Calculated properties

Calculations on trigonal NiCoCl₆ (space group P3̄1m) with rev-vdW-DF2+SOC (remark: doubtful: the average over energy may be far from the value at the Fermi level itself, and can even change the other way) yield a D(E) averaged from about 0.2 eV below to about 0.2 eV above EF of 0.489 states/eV per atom.

With LAK, we obtain for FeIr6Cu (space group P4/mmm) a D(E) averaged from about 0.2 eV below to about 0.2 eV above EF of 0.876 states/eV per atom, a spin polarisation near the Fermi level of -7.40 % and a maximum site-projected spin moment of 3.334 μ_B.

With PBEsol, we obtain for rhombohedral In₂Li₃ (space group R3̄m) a D(E) averaged from about 0.2 eV below to about 0.2 eV above EF of 0.207 states/eV per atom.

Calculations on orthorhombic RuZr₂Si₂ (space group Immm) with vdW-DF yield a D(E) averaged from about 0.2 eV below to about 0.2 eV above EF of 0.585 states/eV per atom.

With r2SCAN+D3(BJ)-ATM+SOC, we obtain for Ag3Al5 (space group Cm) (+2% biaxial strain in the (001) plane) a D(E) averaged from about 0.2 eV below to about 0.2 eV above EF of 0.269 states/eV per atom.

Calculations on tetragonal PtCoTi₆ (space group I4/mmm) (+2% biaxial strain in the (001) plane, other dimensions held) with PBEsol (remark: doubtful: the average over energy may be far from the value at the Fermi level itself, and can even change the other way) yield a D(E) averaged from about 0.2 eV below to about 0.2 eV above EF of 1.277 states/eV per atom.

With r²SCAN, we obtain for Fe3Ni (space group Cmmm) a D(E) averaged from about 0.2 eV below to about 0.2 eV above EF of 0.743 states/eV per atom, an average electron speed at the Fermi level of 3.935 10⁵ m/s, a spin polarisation near the Fermi level of -64.15 %, a maximum site-projected spin moment of 2.864 μ_B and an orbital contribution to the magnetic moment of the most magnetic element of 0.049 μ_B.

Calculations on hexagonal Sn₂Ti₃Zr₃Si (space group P6̄2m) with r²SCAN yield a D(E) averaged from about 0.2 eV below to about 0.2 eV above EF of 0.515 states/eV per atom.